First-principles data

Crystal, Symmetry, System, Functional, "Distance from the C atom to its nearest neighbour, As (charge -2) [Å]", Displacement of the C atom from the lattice site (charge -2) [Å]
InAl3As4, P-43m, "C on Al's site, an ordered alloy", HSE06, 1.96, 1.63